Calculations on the surface reaction CHCHCCHCH2CHC(ads) + O(ads) → CCHCH2CHCCHC(ads) + OH(ads) on Pt(111) with RPBE//rev-vdW-DF2 (remark: not checked against measurements) yield a reaction energy relative to isolated adsorbed species, without coadsorbate interactions of 0.20 eV.
With rev-vdW-DF2, we obtain for the reaction CHCCHCH(O)CCHC* → CHCCH(O)CHCCH* + C* on Rh(100) (remark: not checked against measurements) a reaction energy relative to isolated adsorbed species, without coadsorbate interactions of -0.95 eV.
Calculations on the reaction In-O + H2S → In-SH + H-O of one molecule with one In-O bond in In2O3 with an amorphous structure (3 typical bonds, averaged) with PBE0-D3(BJ) on r²SCAN+rVV10 geometries (remark: the same calculation in r2SCAN+rVV10 missed its lab check on reaction energies; a learned potential made the glass; the search is unsure in glasses with a metal; many such bonds gave no path; at some sites the attacked bond doesn't fully break; at some sites it includes a lasting rearrangement of the glass) yield a reaction energy relative to the gas-phase molecule and the pristine glass (negative = exothermic) of 1.91 eV.
With optB88-vdW//rev-vdW-DF2, we obtain for decomposition of Ir(CO)* to Ir* + CO* on Al/Ir-terminated IrAl(110) pre-dosed with 6.8 Al(CH3) per nm² (supercell area of 1.02 nm²) (remark: this method puts whole depositions too far uphill; the layer rearranges into a higher form than its reference, and a lower one may exist) a reaction energy relative to isolated adsorbed species, without coadsorbate interactions of 1.93 eV.
Calculations on the etch step Cl2(g) → Cl (on 1 As) + Cl (on 1 In) (Cl2 breaking its Cl-Cl bond) on bare (110) surface of InAs (cell area 1.57 nm²) with r²SCAN+rVV10 (remark: not checked against measurements) yield a product energy minus the sum of the isolated reactant energies of -2.87 eV.
Calculations on N–H scission of adsorbed N,N'-dimethylacetamidine to adsorbed N,N'-dimethylacetamidinate and adsorbed H on Co/Si-terminated CoSi2(110) (HMe-amd: N,N'-dimethylacetamidine, Me-amd: N,N'-dimethylacetamidinate) with r²SCAN+rVV10//rev-vdW-DF2 (remark: not checked against measurements) yield a reaction energy relative to isolated adsorbed species, without coadsorbate interactions of -0.35 eV.
Calculations on the reaction SiFN(CH3)2* → SiN(CH3)2* + F* on Si/Ti-terminated C54-TiSi2(131) (axes a < b < c) with r²SCAN+rVV10//rev-vdW-DF2 (remark: not checked against measurements) yield a reaction energy relative to isolated adsorbed species, without coadsorbate interactions of -0.48 eV.
With ωB97M-V//r²SCAN+rVV10, we obtain for the reaction O-GaMe2* + OH → O-GaMe(OH)* + Me (ligand's substitution by a radical; following O-H* + GaMe3 → O-GaMe2* + CH4; the grafted Ga is bonded to one O and one OH of the surface) on hydroxylated β-Ga2O3 substrate, (010) face, OH site density 5.8 nm^-2 (terminal) and 5.8 nm^-2 (bridging) (1.37 nm² supercell) (remark: not checked against measurements) a ΔE_rxn from the separated reactants to the separated products of -1.51 eV, a reaction energy from separated reactants to separated products, best site found of -2.09 eV, an E(adsorbed products) − E(separated reactants), before desorption of -1.67 eV and a desorption energy of the gaseous product of 0.16 eV.
Calculations on the etch step *RuF + *F → RuF2(g) (the Ru is an adatom, and takes F from the terrace) on F-covered RuAl(110) (1.0 F/nm² on the terrace) (1.00 nm² supercell) with r²SCAN+rVV10 (remark: not checked against measurements; r2SCAN+rVV10's magnetism here may be an artefact) yield an E_rxn to the adsorbed product (lowest-energy configuration found) of 0.10 eV.
With rev-vdW-DF2, we obtain for the reaction Zr(C2H5)CpCl2* → ZrCpCl2* + C2H5* on Al-terminated D023-ZrAl3(110) (remark: this method puts whole depositions too far uphill; a bond is so stretched that an adsorbate may be little more than its pieces) a reaction energy relative to isolated adsorbed species, without coadsorbate interactions of -0.53 eV.
With rev-vdW-DF2, we obtain for the decomposition of surface-bound CH3CH2OH to surface-bound CH3CHOH and H on Ir(111) with 7.8 coadsorbed Cl atoms per nm² (supercell area of 1.03 nm²) (remark: not checked against measurements; the layer rearranges into a higher form than its reference, and a lower one may exist; the search may have missed a lower arrangement of the layer) a reaction energy relative to isolated adsorbed species, without coadsorbate interactions of 0.75 eV.
With PBE0-D3(BJ) on r²SCAN+rVV10 geometries, we obtain for the reaction Si-Si + HCl → Si-Cl + H-Si of one molecule with one Si-Si bond in amorphous Si44O66 cell representing SiOₓ at x = 1.5 (at one representative 2.33 Å bond, attacked Si coordinated to 3 O and 1 Si, leaving Si coordinated to 1 O and 3 Si at 104°, 108° and 114° to that bond) (remark: the same calculation in r2SCAN+rVV10 missed its lab check on reaction energies; the glass is a bond-switching model) a reaction energy relative to the gas-phase molecule and the pristine glass (negative = exothermic) of 0.25 eV.
With r²SCAN+rVV10, we obtain for the reaction OH* + HCOOH → O2CH* + H2O (surface group's replacement) on amorphous InGaZnO4 with 6.9 OH per nm² (1.16 nm² cell) (remark: not checked against measurements; one patch of a glass that a learned potential made) a ΔE_rxn (separated reactants → separated products) of -0.52 eV, an energy of reaction with all products still adsorbed, relative to the isolated reactants of -1.34 eV and a desorption energy of the gas-phase product of 0.82 eV.
With rev-vdW-DF2 on r²SCAN+rVV10 geometries, we obtain for the reaction Si-O + HCl → Si-Cl + H-O of one molecule with one Si-O bond in Si28B6P4O75 glass (a borophosphosilicate with Si, B and P in the atomic proportions 14:3:2) (minimum from a search over such bonds) (remark: the same calculation in r2SCAN+rVV10 missed its lab check on reaction energies; the glass is a bond-switching model) a reaction energy relative to the gas-phase molecule and the pristine glass (negative = exothermic) of -0.14 eV.
With optB88-vdW//rev-vdW-DF2, we obtain for the reaction NiO(tmeda)* → Ni(tmeda)* + O* on Ni(111) (tmeda: tetramethylethylenediamine) (remark: this method puts whole depositions too far uphill) a reaction energy relative to isolated adsorbed species, without coadsorbate interactions of 0.03 eV.
Calculations on the reaction Ta(NH2)Cp(CO)3* → TaCp(CO)3* + NH2* on N-terminated ε-TaN(10-11) with optB88-vdW//rev-vdW-DF2 (remark: this method puts whole depositions too far uphill) yield a reaction energy relative to isolated adsorbed species, without coadsorbate interactions of -1.78 eV.
Calculations on the reaction Cl* + H* → HCl(g) (recombinative desorption) at facing atoms of two dimer rows (Ge-Cl and Sn-H) on Ge(001)-(2×1) with all other surface sites capped by H (2.56 nm² supercell) with RPBE//r²SCAN+rVV10 (remark: not checked against measurements) yield an overall reaction energy, products separated of 1.58 eV, a surface reaction energy excluding product desorption of 1.64 eV and a desorption energy of the gaseous product of -0.06 eV.
Calculations on the reaction AlCl* → Al* + Cl* on Al/Cu-terminated η2-CuAl(001) (axes b < c < a) with RPBE//rev-vdW-DF2 (remark: this method puts whole depositions too far uphill) yield a reaction energy relative to isolated adsorbed species, without coadsorbate interactions of -0.20 eV.
Calculations on the reaction CH3* + H* → CH4(g) (recombinative desorption) at two neighbouring top atoms (Ga-CH3 and Ga-H) on otherwise H-covered Al0.5Ga0.5N(0001) surface (H on three of every four top atoms, 1.02 nm² cell) with rev-vdW-DF2//r²SCAN+rVV10 (remark: not checked against measurements; one random arrangement of the alloy) yield an energy of the separated products relative to the initial state of 1.97 eV, a ΔE_rxn to the adsorbed products, prior to product desorption of 1.76 eV and a desorption energy of the gas-phase product of 0.21 eV.
With rev-vdW-DF2//r²SCAN+rVV10, we obtain for the etch step (*Si)Si(OH)3 + H2O(g) → *SiH + Si(OH)4(g) (H2O breaking the last Si-Si back bond; once the site has reacted with 2 H2O) on H-terminated Si0.5Ge0.5(100)-(2×1) with one H per dimer atom (Si center with initial d(Si–O) = 1.63, 1.64, 1.64 Å and d(Si–Si) = 2.35 Å, breaking the 2.35 Å bond, cell area 1.22 nm²) (remark: not checked against measurements; may include the relief of strain in an etched pit; one random arrangement of the alloy) a ΔE (separated reactants → separated products) of -0.85 eV, a reaction energy ΔE_r (free reactants to adsorbed products, desorption excluded) of -1.30 eV and a desorption energy of the gas-phase product of 0.45 eV.
Calculations on the etch step (*N)2SiF2 + ClF3(g) → (*N)SiF3 + *N(ClF2) (ClF3 breaking the Si-N back bond; once the site has reacted with 1 HF) on F/NH-terminated a-Si3N4 (4.3 F/nm², 4.3 NH/nm²) (site: Si, initial bonds: F 1.58 Å, F 1.58 Å, N 1.72 Å, N 1.74 Å, bond broken: 1.72 Å, cell area: 1.16 nm²) with RPBE//r²SCAN+rVV10 (remark: not checked against measurements; its edge-sharing tetrahedra may be unusually reactive; one patch of a glass that a learned potential made; one site of one small amorphous model; the surface is metastable, as it has a lower form) yield a product energy minus the sum of the isolated reactant energies of -1.20 eV.
With RPBE//r²SCAN+rVV10, we obtain for the reaction O-ZrI3* + H2O → O-ZrI2(OH)* + HI (co-reactant's ligand exchange; following O-H* + ZrI4 → O-ZrI3* + HI; the grafted Zr is bonded to one O and one OH of the surface) on SiO2(101) (α-cristobalite, 4.9 single silanols/nm²) (cell area 1.63 nm²) (remark: not checked against measurements) a ΔE_rxn (separated reactants → separated products) of -0.07 eV, an energy of reaction with all products still adsorbed, relative to the isolated reactants of -0.15 eV and a desorption energy of the gas-phase product of 0.08 eV.
Calculations on the elementary step HI_ad → H_ad + I_ad on the Ru(0001) surface in the presence of 9.8 coadsorbed CO per nm² (supercell area of 1.02 nm²) with r²SCAN+rVV10//rev-vdW-DF2 (remark: not checked against measurements) yield a reaction energy relative to isolated adsorbed species, without coadsorbate interactions of -1.83 eV.
Calculations on the reaction Al(CH3CH(CH2)CH3)I* → Al(CH3CH(CH2)CH3)* + I* on Al/Cu-terminated θ-CuAl2(101) with r²SCAN+rVV10//rev-vdW-DF2 (remark: this method puts whole depositions too far uphill) yield a reaction energy relative to isolated adsorbed species, without coadsorbate interactions of -0.25 eV.